Calculated properties

[r2SCAN+SOC] Zr-Ru-Al compound ZrRuAl [Cmcm, No. 63], (1 0 0) surface plane, 6.1 Å slab (remark: doubtful: it includes the strain energy of another functional's geometry): surface energy σ = 2.14 J m⁻²
[HSEsol] Y-Sc-Ir compound YScIr [Pnma, No. 62], (0 0 1) surface plane, 17.1 Å slab (remark: doubtful: it includes the strain energy of another functional's geometry): surface energy σ = 1.25 J m⁻²
[MS-PBEl] LiSnBr3 [P21/m], (010) surface, 6.5 Å film (remark: doubtful: it includes the strain energy of another functional's geometry): surface energy σ = 0.12 J m⁻²
[LDA+U] BaV2O6 (barium vanadium oxide) [P2_1/c, No. 14], (0 1 0) surface plane, 7.9 Å slab (remark: doubtful: it includes the strain energy of another functional's geometry): surface energy σ = 0.86 J m⁻²
[SCAN+rVV10] Ba2SeTe [Pmmn, No. 59], (0 1 0) surface plane, 6.8 Å slab (remark: doubtful: it includes the strain energy of another functional's geometry): surface energy σ = 0.36 J m⁻²
[r²SCAN] La2Sc2BiSb (lanthanum scandium bismuth antimonide) [I4mm, No. 107], (1 0 0) surface plane, 9.0 Å slab: surface energy σ = 0.99 J m⁻²
[r²SCAN] Zr3TiRh4 [P4/mmm], (110) surface, 4.4 Å film: surface energy σ = 1.60 J m⁻²
[PET-OMat-S (machine-learned potential)] orthorhombic RuB2, (1 0 0) surface plane, 18.5 Å slab: surface energy σ = 2.38 J m⁻²